Within r2SCAN, Sn2Ni3Sb2 (C2/m, no. 12) (under biaxial strain of +2% in the (001) plane, other dimensions fixed) is found to have a DOS near EF (about ±0.2 eV) of 0.424 states/eV per atom, a ΔE vs. the undeformed cell of 10.55 meV per atom and a ⟨σ∥⟩ (tension positive) of 4.388 GPa.
Experimentally, HfN (Fm-3m) has a shear modulus of 141 GPa (isotropic average). Experimentally, HfN (NaCl type, Fm-3m) has a Young's modulus of 464 GPa. Experimentally, HfN (cubic, Fm-3m) has a Poisson's ratio of 0.25. Within PBEsol, B3 hafnium nitride is found to have a DOS near EF (about ±0.2 eV) of 0.319 states/eV per atom, an arithmetic mean of the Voigt and Reuss shear moduli of 87.51 GPa, a Hill Young's modulus EH of 230.4 GPa, a relative total energy (P63/mmc phase taken as zero) of 330.9 meV per atom, a Hill-averaged Poisson ratio of 0.317 and a polycrystalline longitudinal elastic wave velocity vl of 5.412 km/s.
Within vdW-DF, Rh3LaSi2 (P6/mmm, no. 191) (remark: doubtful) is found to have a DOS near EF (about ±0.2 eV) of 0.270 states/eV per atom.
Within SCAN, Nb2TaC3 (Immm, no. 71) (lattice fixed to that of TaNb2N3) is found to have a DOS near EF (about ±0.2 eV) of 0.296 states/eV per atom.
When Sn (I41/amd) is measured, the shear modulus is 18.4 GPa (cast). When Sn (β, I41/amd) is measured, the Young's modulus is 54 GPa. Within PBE, bct tin (I4/mmm, no. 139) is found to have a DOS near EF (about ±0.2 eV) of 0.551 states/eV per atom, an average Fermi velocity of 14.87 10⁵ m/s, an arithmetic mean of the Voigt and Reuss shear moduli of 11.55 GPa, a Hill Young's modulus EH of 32.02 GPa, a single-crystal elastic constant C11 of 51.75 GPa and a single-crystal elastic constant C12 of 39.94 GPa.
Ni4HfCaSi4 (C2/m, no. 12) (uniaxial [100] strain of -1%) was studied in PBEsol, where its DOS near EF (about ±0.2 eV) equals 0.586 states/eV per atom, its ΔE vs. the undeformed cell equals 0.692 meV per atom and its uniaxial stress σ (positive in tension) equals -1.594 GPa.
Sn2Cu (I4/mmm, no. 139) (lattice fixed to that of AgSn2) was studied in RPBE, where its DOS near EF (about ±0.2 eV) equals 0.417 states/eV per atom and its average Fermi velocity equals 8.404 10⁵ m/s.
PdIrCo4Pt2 (P2/m) was studied in WC, where its DOS near EF (about ±0.2 eV) equals 1.124 states/eV per atom, its near-EF spin polarization equals -49.40 % and its highest spin moment of any atom equals 1.896 μB.
Within PBE, h-zirconium ruthenium phosphide is found to have a DOS near EF (about ±0.2 eV) of 0.627 states/eV per atom.
Within LDA, NiCo2FeB2 (Cm, no. 8) is found to have a DOS near EF (about ±0.2 eV) of 1.109 states/eV per atom, a near-EF spin polarization of -42.58 % and a highest spin moment of any atom of 1.667 μB.
Within PBE, Fe2BSb (P21, no. 4) is found to have a DOS near EF (about ±0.2 eV) of 0.669 states/eV per atom, a near-EF spin polarization of -39.87 % and a highest spin moment of any atom of 2.316 μB.
NiTaGe2 (I4/mmm, no. 139) was studied in SCAN, where its DOS near EF (about ±0.2 eV) equals 0.780 states/eV per atom and its average Fermi velocity equals 3.034 10⁵ m/s.